DFT results

r2SCAN+rVV10 run on bare GaN (10-10) substrate, surface Ga atom (bonded to 3 N, and to N of the adsorbate; level with the adsorbate-free surface's top heavy atom; one of 2 alike) beside the adsorbed product of the step N2H4 → NHNH2* + H* (N2H4 dissociates at a bond to H), coverage 1.01 per nm² (remark: the product may have lower forms) finished: min. Ga-N bond distance = 1.86 Å, max. Ga-N bond distance = 1.96 Å, gallium–nitrogen bond distance to the adsorbate = 2.09 Å